Simulation summary

[r2SCAN with the coupling to phonons] Sc6CdGaC2 [Fm-3m]: γ (r2SCAN) = 24.07 mJ/(mol K²)